Simulation summary

Within RPBE ΔSCF on r2SCAN+rVV10 geometries, a surface Ru atom (bonded to 9 Ru, and to W of the adsorbate; 0.1 Å above the adsorbate-free surface's top heavy atom) beside reacted WCl6 (split into Cl4W (on Ru) and 2 × Cl (on Ru)) on pristine Ru(0001) (adsorption density 0.99 nm⁻²) (remark: its lab check passed, but had no case like this; other products may be lower) is found to have a core-level Ru 3d5/2 binding energy (from the Fermi level, calibrated to one measured line) of 279.90 eV and a core-level Ru 3d5/2 binding-energy shift (relative to the substrate's own line) of -0.10 eV.